[HISS] tetragonal NiFe₅ (space group P4/mmm, tetragonal), -1.5% uniaxial strain along [001] (remark: not the ground state): net moment = 2.60 μB/atom
[LAK] orthorhombic PtMo₂Ti (space group Ama2, orthorhombic) (remark: doubtful: it includes the strain energy of another functional's geometry): energy of formation = -0.37 eV/atom
[r²SCAN] triclinic Nb₅TaLi₂O₁₆ (space group P1, triclinic): energy of formation = -2.89 eV/atom
[PET-MAD-S 1.6 (machine-learned potential)] monoclinic HgPdTl₂Cl₆ (space group C2/m, monoclinic) (remark: without LO-TO splitting): top optical phonon = 358 cm-1
[r²SCAN] monoclinic Mg₃RbKGeP₄ (space group P2, monoclinic), -1.2% uniaxial strain along [001] (remark: without LO-TO splitting): top optical phonon = 382 cm-1
[GGA-PBEsol] orthorhombic PdPt₅Ge₂Si (space group Amm2, orthorhombic): phonon-limited resistivity at 300 K = 26.4 μΩ cm
[LAK] tetragonal Mo₂V₅ (space group I4/mmm, tetragonal), on the lattice of Ta5Mo2: density of states within about 0.2 eV of the Fermi level = 1.630 states/eV per atom
[r²SCAN] orthorhombic TiAuAgLi₂S₄ (space group I222, orthorhombic): calculated band gap = 1.54 eV